DFT results

Compound	Symmetry	System	Theory	Result
(101)-oriented Nb3Pd2 surface	I4/mmm	8.3 Å film	DFT-PBEsol	surface energy 2.54 J/m²
CaPd2Au4	I4/mmm	-	r2SCAN+SOC	formation energy -0.46 eV per atom